Relaxed structures from a DFT study of the Ga vacancy at the Ga core of the 30° Shockley partial in GaP (F-43m)

They can include metastable forms and reference structures, such as a clean host or a free molecule. Learned potentials proposed many of the starting structures, and made any amorphous part.

The defect in the dipole's cell (Ga287P288, charge -2, net moment 1 μB), relaxed in r2SCAN:
575
Lattice="20.6184 -18.908 0.9328 19.5518 18.908 -0.8187 0 0 15.4207" pbc="T T T"
P 12.01 9.062 -0.334
Ga 27.627 9.832 -0.282
P 16.533 5.898 -0.177
P 23.229 5.883 -0.152
Ga 25.449 6.661 -0.204
P 18.742 9.036 -0.156
P 25.419 9.02 -0.204
Ga 14.254 9.837 -0.218
Ga 20.972 9.816 -0.153
P 14.276 12.207 -0.187
Ga 16.59 3.535 -0.117
Ga 23.299 3.524 -0.097
Ga 18.765 6.674 -0.147
P 20.976 12.177 -0.114
Ga 16.522 12.974 -0.119
Ga 23.202 12.965 -0.141
P 23.231 15.324 -0.065
Ga 14.572 0.381 0.039
Ga 21.195 0.382 0.043
P 16.58 15.337 -0.034
Ga 18.826 16.132 -0.011
P 12.402 -0.423 0.071
Ga 28 0.475 0.057
Ga 12.455 -2.783 0.254
Ga 25.824 -2.732 0.256
P 28.16 -6.64 0.406
Ga 10.315 -6.015 0.449
P 10.307 -3.703 0.453
P 8.075 -6.738 0.574
Ga 30.354 -5.695 0.558
P 30.28 -3.237 0.567
Ga 5.898 -2.77 0.707
Ga 32.588 -2.632 0.869
P 5.975 -0.401 0.89
Ga 3.811 0.402 0.939
P 39.618 -0.406 1.068
Ga 37.43 0.407 1.122
P 4.068 2.765 1.165
Ga 6.345 3.526 1.243
P 32.834 -0.235 1.288
P 6.391 5.902 1.33
Ga 33.222 3.599 1.428
P 33.203 5.941 1.465
Ga 8.644 6.667 1.497
P 10.976 2.692 1.618
P 31.02 2.801 1.594
Ga 28.756 6.718 1.59
P 28.748 9.061 1.622
Ga 10.887 9.886 1.563
Ga 13.2 3.523 1.725
P 13.158 5.895 1.657
P 26.568 5.871 1.713
Ga 15.395 6.681 1.736
P 15.382 9.048 1.72
Ga 24.306 9.806 1.733
P 17.727 2.748 1.832
P 24.421 2.731 1.828
Ga 19.95 3.527 1.841
Ga 26.645 3.499 1.761
P 19.887 5.888 1.788
Ga 22.113 6.666 1.777
P 22.082 9.025 1.771
Ga 17.62 9.823 1.77
P 17.634 12.187 1.808
P 24.299 12.161 1.77
Ga 19.869 12.97 1.824
P 9.149 -0.596 1.881
Ga 24.554 0.366 1.94
P 30.839 0.612 1.917
P 19.916 15.331 1.906
Ga 22.15 16.131 1.888
P 15.663 -0.399 2.001
P 22.333 -0.406 1.974
Ga 11.244 0.347 1.968
Ga 17.865 0.39 1.973
P 18.016 -16.134 2.115
Ga 20.244 -15.341 2.091
P 20.225 -3.545 2.106
Ga 15.765 -2.758 2.118
Ga 22.448 -2.763 2.113
P 20.301 -12.979 2.164
Ga 15.87 -12.183 2.215
Ga 22.536 -12.194 2.18
P 15.867 -9.829 2.238
P 22.551 -9.832 2.206
Ga 18.088 -9.043 2.201
P 18.063 -6.686 2.184
P 24.775 -6.684 2.231
Ga 13.609 -5.915 2.246
Ga 20.286 -5.903 2.173
P 13.564 -3.56 2.19
P 26.952 -3.525 2.219
Ga 24.788 -9.046 2.256
Ga 27.011 -5.877 2.307
P 29.278 -9.853 2.397
Ga 11.422 -9.082 2.353
P 11.41 -6.743 2.377
Ga 9.184 -2.856 2.36
P 31.517 -6.631 2.46
Ga 6.963 -5.958 2.522
Ga 29.041 -2.338 2.496
P 6.972 -3.616 2.59
Ga 33.768 -5.879 2.653
P 33.815 -3.506 2.732
Ga 36.092 -2.773 2.833
Ga 7.245 0.364 2.807
P 2.719 -0.406 2.859
Ga 0.53 0.401 2.916
P 36.334 -0.413 3.029
Ga 34.17 0.414 3.144
P 7.491 2.718 3.175
P 34.282 2.78 3.33
Ga 32.09 6.706 3.409
Ga 9.776 3.449 3.474
Ga 29.838 3.628 3.492
P 9.773 5.847 3.456
P 29.86 5.959 3.498
P 12.009 9.06 3.516
Ga 27.982 -0.113 3.563
P 27.779 2.501 3.577
Ga 12.009 6.674 3.559
Ga 25.457 6.662 3.641
P 25.422 9.02 3.648
Ga 14.25 9.844 3.633
Ga 27.635 9.824 3.571
P 14.357 2.743 3.692
Ga 16.585 3.531 3.74
Ga 23.297 3.517 3.743
P 16.529 5.895 3.679
P 23.235 5.879 3.699
Ga 18.761 6.673 3.708
P 18.74 9.035 3.699
Ga 20.97 9.817 3.703
P 14.267 12.217 3.661
P 20.978 12.178 3.741
Ga 16.515 12.977 3.738
Ga 23.207 12.967 3.714
P 21.079 2.74 3.778
P 16.568 15.34 3.828
P 23.246 15.328 3.79
Ga 18.815 16.131 3.848
P 19.002 -0.4 3.905
P 25.654 -0.448 3.877
Ga 14.51 0.383 3.906
Ga 21.212 0.38 3.887
P 21.335 -16.138 4.013
Ga 23.582 -15.346 4.029
P 16.89 -3.547 4.048
Ga 19.102 -2.758 4.023
P 12.307 -0.42 3.956
Ga 16.937 -15.332 4.066
P 16.971 -12.975 4.129
P 23.645 -12.981 4.11
Ga 19.194 -12.191 4.1
P 19.199 -9.833 4.127
Ga 21.427 -9.052 4.13
P 21.401 -6.696 4.111
Ga 16.944 -5.904 4.111
Ga 23.63 -5.922 4.142
P 23.549 -3.572 4.073
Ga 12.438 -2.775 4.113
Ga 25.765 -2.792 4.096
Ga 25.893 -12.204 4.18
P 25.916 -9.833 4.196
Ga 14.751 -9.052 4.175
P 14.73 -6.699 4.164
P 12.539 -9.86 4.256
Ga 28.159 -9.041 4.302
P 28.168 -6.664 4.257
Ga 10.285 -5.938 4.306
P 10.249 -3.587 4.313
P 30.439 -3.456 4.284
P 8.071 -6.736 4.429
Ga 30.407 -5.829 4.367
Ga 5.925 -2.784 4.559
Ga 30.961 0.612 4.621
Ga 32.705 -2.754 4.684
P 6.078 -0.417 4.711
Ga 3.882 0.394 4.778
P 39.576 -0.407 4.94
P 33.004 -0.408 5.002
Ga 37.379 0.399 5.006
P 4.081 2.761 5.016
Ga 6.352 3.527 5.091
P 6.393 5.899 5.18
Ga 33.184 3.617 5.257
P 33.207 5.956 5.319
P 30.991 2.842 5.353
Ga 8.646 6.66 5.353
Ga 10.892 9.861 5.429
P 10.956 2.691 5.476
Ga 26.662 3.418 5.499
P 26.58 5.816 5.527
P 13.152 5.889 5.515
Ga 28.758 6.696 5.457
P 28.747 9.044 5.479
Ga 13.192 3.513 5.585
P 19.888 5.888 5.641
Ga 15.39 6.678 5.59
Ga 22.114 6.664 5.625
P 15.378 9.047 5.572
P 22.081 9.023 5.625
Ga 17.617 9.821 5.624
Ga 24.306 9.802 5.585
P 24.296 12.158 5.627
P 29.077 -0.394 5.703
P 17.73 2.749 5.687
P 24.422 2.719 5.664
Ga 19.953 3.527 5.694
P 17.634 12.184 5.66
Ga 19.869 12.969 5.677
Ga 22.152 16.133 5.737
P 15.674 -0.401 5.831
P 22.328 -0.413 5.829
Ga 17.874 0.39 5.813
Ga 24.548 0.362 5.788
P 19.919 15.33 5.757
Ga 11.147 0.348 5.869
P 18.007 -16.14 5.982
Ga 20.236 -15.343 5.953
P 20.297 -12.981 6.022
Ga 22.532 -12.194 6.038
P 18.061 -6.686 6.043
Ga 20.283 -5.904 6.031
P 13.567 -3.565 6.033
P 20.218 -3.547 5.969
Ga 15.767 -2.76 5.966
Ga 22.438 -2.768 5.977
Ga 15.87 -12.177 6.069
P 15.867 -9.825 6.096
P 22.552 -9.831 6.062
Ga 18.087 -9.042 6.058
Ga 24.791 -9.048 6.112
P 24.784 -6.684 6.084
Ga 13.61 -5.92 6.094
P 27.003 -3.519 6.058
Ga 29.274 -2.71 6.148
Ga 11.42 -9.09 6.191
P 11.409 -6.749 6.198
Ga 27.024 -5.881 6.158
P 29.279 -9.863 6.254
P 31.526 -6.669 6.329
Ga 9.173 -2.861 6.306
Ga 6.961 -5.962 6.38
Ga 33.772 -5.904 6.528
P 6.962 -3.621 6.463
P 33.821 -3.537 6.627
Ga 36.078 -2.763 6.7
P 9.21 -0.589 6.746
P 2.738 -0.405 6.686
Ga 0.548 0.4 6.747
Ga 7.126 0.377 6.702
P 36.217 -0.393 6.907
Ga 33.999 0.438 7.015
P 7.468 2.723 7.034
P 34.224 2.793 7.176
Ga 9.765 3.442 7.338
Ga 29.891 3.553 7.345
P 9.768 5.84 7.316
Ga 32.091 6.717 7.267
P 29.883 5.916 7.356
Ga 12.006 6.666 7.42
P 12.011 9.048 7.383
Ga 27.63 9.82 7.419
P 14.365 2.744 7.548
P 27.712 2.744 7.499
P 16.53 5.902 7.535
P 23.236 5.873 7.547
Ga 25.464 6.629 7.468
P 25.425 8.996 7.488
Ga 14.254 9.829 7.494
P 14.277 12.198 7.525
Ga 27.893 0.401 7.595
P 21.086 2.738 7.629
Ga 16.589 3.538 7.594
Ga 23.308 3.515 7.592
Ga 18.763 6.675 7.563
P 18.738 9.037 7.556
Ga 20.969 9.816 7.557
P 20.972 12.177 7.598
Ga 16.521 12.974 7.592
Ga 23.199 12.965 7.568
P 23.228 15.325 7.647
P 25.679 -0.407 7.724
Ga 21.204 0.379 7.742
P 16.58 15.336 7.677
Ga 18.823 16.132 7.701
P 12.402 -0.423 7.782
P 18.989 -0.399 7.762
Ga 14.572 0.383 7.751
P 21.341 -16.14 7.865
Ga 16.9 -15.341 7.92
Ga 23.587 -15.348 7.881
P 16.882 -3.543 7.906
P 23.596 -3.546 7.917
Ga 19.095 -2.757 7.881
Ga 25.832 -2.759 7.943
P 16.961 -12.98 7.984
P 23.647 -12.984 7.962
Ga 19.187 -12.193 7.956
Ga 25.895 -12.211 8.034
P 19.201 -9.832 7.981
Ga 14.748 -9.048 8.032
Ga 21.43 -9.047 7.985
P 14.724 -6.693 8.021
P 21.413 -6.687 7.965
Ga 16.939 -5.901 7.968
Ga 23.645 -5.905 7.993
Ga 12.454 -2.784 7.964
P 12.533 -9.843 8.113
P 25.916 -9.839 8.052
P 28.165 -6.671 8.114
Ga 28.159 -9.049 8.157
Ga 10.314 -6.019 8.157
Ga 30.406 -5.847 8.225
P 10.307 -3.707 8.162
P 30.428 -3.466 8.16
P 8.076 -6.747 8.28
Ga 5.895 -2.771 8.419
Ga 32.691 -2.708 8.555
P 5.973 -0.403 8.603
Ga 3.808 0.4 8.652
P 39.598 -0.405 8.773
Ga 37.4 0.4 8.82
P 32.86 -0.357 8.929
P 4.068 2.763 8.877
Ga 6.345 3.524 8.955
P 6.389 5.898 9.042
Ga 33.16 3.606 9.14
P 33.204 5.951 9.178
Ga 8.643 6.662 9.21
P 10.976 2.693 9.33
P 30.955 2.87 9.291
Ga 28.767 6.714 9.295
P 28.75 9.059 9.326
Ga 10.89 9.866 9.288
Ga 13.2 3.526 9.44
P 13.156 5.9 9.377
P 26.568 5.887 9.408
P 15.378 9.051 9.438
Ga 24.311 9.798 9.427
P 24.414 2.738 9.534
P 17.732 2.75 9.541
Ga 19.957 3.526 9.548
Ga 26.621 3.527 9.45
P 19.892 5.887 9.494
Ga 15.394 6.683 9.45
Ga 22.119 6.662 9.479
P 22.086 9.021 9.476
Ga 17.617 9.825 9.483
P 17.628 12.189 9.524
P 24.301 12.155 9.472
Ga 19.864 12.971 9.536
P 9.15 -0.597 9.591
P 28.882 -0.398 9.593
Ga 24.55 0.38 9.645
P 19.909 15.333 9.621
Ga 22.145 16.131 9.6
P 15.668 -0.397 9.71
P 22.336 -0.405 9.681
Ga 11.245 0.347 9.679
Ga 17.872 0.391 9.682
P 18.003 -16.141 9.824
Ga 20.232 -15.345 9.801
P 20.233 -3.542 9.817
Ga 15.765 -2.756 9.829
Ga 22.459 -2.761 9.824
P 20.297 -12.983 9.874
Ga 15.866 -12.178 9.926
Ga 22.532 -12.197 9.891
P 15.869 -9.824 9.949
P 22.55 -9.833 9.917
Ga 18.089 -9.04 9.911
P 18.066 -6.683 9.894
P 24.776 -6.688 9.939
Ga 20.289 -5.9 9.883
P 13.565 -3.558 9.9
P 26.97 -3.537 9.925
Ga 30.933 0.617 9.944
Ga 24.787 -9.051 9.966
Ga 13.61 -5.913 9.956
Ga 27.013 -5.896 10.014
Ga 29.199 -2.708 9.995
P 29.277 -9.861 10.112
Ga 11.423 -9.079 10.063
P 11.411 -6.74 10.086
Ga 9.184 -2.858 10.069
P 31.525 -6.661 10.191
Ga 6.966 -5.964 10.228
P 6.973 -3.621 10.299
Ga 33.777 -5.906 10.379
P 33.829 -3.542 10.469
Ga 36.094 -2.776 10.55
Ga 7.245 0.363 10.518
P 2.709 -0.406 10.569
Ga 0.515 0.4 10.622
P 36.324 -0.416 10.743
Ga 34.138 0.371 10.827
P 7.493 2.718 10.887
P 34.251 2.758 11.021
Ga 32.1 6.731 11.121
Ga 9.777 3.45 11.186
Ga 29.886 3.695 11.229
P 9.773 5.849 11.17
P 29.866 6.015 11.231
Ga 12.006 6.683 11.282
Ga 25.453 6.682 11.343
P 12.003 9.074 11.252
Ga 27.642 9.822 11.281
P 14.36 2.744 11.403
P 27.731 2.759 11.378
Ga 16.589 3.532 11.45
P 16.532 5.896 11.389
P 23.238 5.884 11.409
Ga 18.766 6.672 11.417
P 18.743 9.034 11.408
P 25.422 9.034 11.351
Ga 14.249 9.845 11.357
Ga 20.974 9.815 11.41
P 14.26 12.218 11.398
P 20.98 12.177 11.449
Ga 23.209 12.962 11.42
P 21.083 2.743 11.489
Ga 23.3 3.523 11.463
Ga 16.51 12.979 11.457
P 23.247 15.325 11.497
P 19.01 -0.396 11.616
P 25.617 -0.403 11.621
Ga 14.513 0.385 11.616
Ga 21.223 0.385 11.604
Ga 27.809 0.381 11.553
P 16.556 15.342 11.554
Ga 18.806 16.132 11.566
P 21.331 -16.139 11.721
Ga 23.579 -15.346 11.739
Ga 19.108 -2.754 11.732
P 12.31 -0.418 11.666
Ga 16.906 -15.343 11.768
P 16.967 -12.98 11.836
P 23.644 -12.981 11.82
Ga 19.19 -12.192 11.81
P 19.202 -9.83 11.836
Ga 21.431 -9.045 11.84
P 21.411 -6.685 11.82
Ga 16.949 -5.898 11.821
P 16.896 -3.542 11.757
P 23.588 -3.545 11.777
Ga 12.438 -2.774 11.823
Ga 25.818 -2.752 11.819
Ga 25.892 -12.203 11.89
P 25.916 -9.831 11.907
Ga 14.758 -9.041 11.886
P 14.736 -6.69 11.874
Ga 23.643 -5.903 11.851
P 12.548 -9.839 11.968
Ga 28.159 -9.038 12.013
P 28.167 -6.658 11.971
Ga 10.287 -5.936 12.016
P 10.25 -3.586 12.022
P 30.421 -3.423 12.009
P 8.074 -6.737 12.138
Ga 30.402 -5.811 12.079
Ga 5.926 -2.786 12.267
Ga 32.712 -2.727 12.4
P 6.075 -0.417 12.419
Ga 30.993 0.617 12.426
Ga 3.88 0.395 12.485
P 39.568 -0.406 12.654
Ga 37.369 0.4 12.717
P 4.082 2.762 12.724
P 33.047 -0.4 12.776
Ga 6.353 3.53 12.801
P 6.395 5.905 12.891
Ga 33.187 3.623 12.961
P 33.216 5.963 13.026
P 30.999 2.869 13.104
Ga 8.648 6.669 13.064
P 10.957 2.691 13.186
P 13.155 5.889 13.228
Ga 28.767 6.72 13.193
P 28.752 9.064 13.203
Ga 10.876 9.913 13.156
Ga 13.194 3.514 13.296
Ga 26.614 3.56 13.289
P 26.56 5.914 13.267
Ga 15.394 6.677 13.302
Ga 22.116 6.666 13.338
P 15.382 9.044 13.287
P 22.084 9.025 13.334
Ga 17.621 9.82 13.335
Ga 24.307 9.804 13.297
P 24.298 12.159 13.337
P 17.732 2.75 13.396
P 24.415 2.744 13.399
Ga 19.955 3.528 13.407
P 19.891 5.888 13.351
P 17.637 12.183 13.372
Ga 19.872 12.968 13.387
Ga 22.155 16.131 13.446
P 15.677 -0.4 13.54
P 29.068 -0.299 13.478
Ga 17.877 0.391 13.522
P 19.921 15.33 13.467
P 22.331 -0.4 13.558
Ga 11.149 0.349 13.578
Ga 24.549 0.385 13.556
P 18.002 -16.139 13.682
Ga 20.233 -15.342 13.658
P 20.297 -12.979 13.731
Ga 22.532 -12.19 13.747
Ga 20.289 -5.897 13.741
P 13.569 -3.561 13.743
P 20.23 -3.539 13.675
Ga 15.769 -2.758 13.675
Ga 22.452 -2.756 13.684
Ga 15.876 -12.17 13.776
P 15.873 -9.818 13.805
P 22.554 -9.826 13.772
Ga 18.093 -9.036 13.767
Ga 24.792 -9.039 13.823
P 18.067 -6.68 13.752
P 24.784 -6.673 13.795
Ga 13.613 -5.915 13.805
P 26.991 -3.499 13.782
Ga 11.425 -9.078 13.905
P 11.413 -6.74 13.911
Ga 27.02 -5.864 13.868
Ga 29.219 -2.623 13.861
P 29.278 -9.849 13.967
Ga 9.174 -2.86 14.015
P 31.49 -6.588 14.08
Ga 6.963 -5.962 14.09
P 6.964 -3.621 14.172
Ga 33.753 -5.873 14.257
P 33.773 -3.499 14.376
Ga 36.055 -2.758 14.426
P 2.74 -0.405 14.394
Ga 7.126 0.378 14.409
P 9.21 -0.587 14.452
Ga 0.551 0.402 14.455
P 36.242 -0.392 14.651
Ga 34.041 0.458 14.734
P 7.469 2.725 14.743
P 34.253 2.808 14.874
Ga 9.765 3.445 15.047
P 9.769 5.844 15.025
Ga 32.099 6.723 14.973
Ga 29.91 3.56 15.07
P 29.896 5.923 15.093
Ga 12.005 6.674 15.126
P 27.718 2.799 15.213
P 14.367 2.74 15.257
P 21.079 2.741 15.348
P 18.984 -0.398 15.475
P 25.741 -0.377 15.474
P 21.342 -16.137 15.571
Ga 16.924 -15.332 15.626
Ga 23.589 -15.344 15.589
P 16.884 -3.543 15.614
P 23.594 -3.533 15.628
Ga 19.097 -2.756 15.588
P 16.969 -12.973 15.692
P 23.65 -12.979 15.671
Ga 19.194 -12.187 15.666
Ga 25.898 -12.202 15.744
P 19.205 -9.827 15.692
Ga 14.752 -9.045 15.742
Ga 21.434 -9.041 15.696
P 14.727 -6.691 15.731
P 21.417 -6.681 15.675
Ga 16.941 -5.899 15.677
Ga 23.648 -5.893 15.707
P 12.538 -9.839 15.825
P 25.92 -9.827 15.762
Ga 28.163 -9.026 15.868
